compound; symmetry; case; theory; formation energy [eV per atom]
hexagonal WIr6; P6_3/m, #176; -; DFT (r2SCAN); -0.15
LiCuO2; Pnnm; -; DFT (r2SCAN); -1.23
tetragonal Ba4Hf2TaO10; I4/mmm, #139; -; DFT (r2SCAN); -3.42
rhombohedral Cu7NiO4; R-3m, #166; -; DFT (r2SCAN); -0.46
tetragonal Ta3Nb2C5; I4/mmm, #139; -; DFT (r2SCAN); -0.67
rhombohedral Ba7CaAl12GeO24; R3m, #160; -; DFT (r2SCAN); -3.14
tetragonal Cu2GaAlS4; I-4, #82; -; hybrid DFT (HSE06); -0.86
cubic YCu6O8; Fm-3m, #225; -; DFT (r2SCAN); -1.25
rhombohedral In2Ti4N3; R-3m, #166; -; DFT (r2SCAN); -1.39
Zr30In5CBi18; P-31m; -; DFT (r2SCAN); -0.47
trigonal ZrAl4C4; P-3m1, #164; -; HSEsol; -0.37
ThHfTa2N6; Pmc21; -; DFT (r2SCAN); -1.57
tetragonal Pb26CrSe27; I4/mmm, #139; -; HSEsol; -0.60
TaW3B4; Imm2; -; DFT (r2SCAN); -0.51
trigonal ReAu5Bi6Sb6; P-3, #147; -; DFT (r2SCAN); 0.09
CsInSe2; R-3m; no spin; r2SCAN+rVV10; -1.04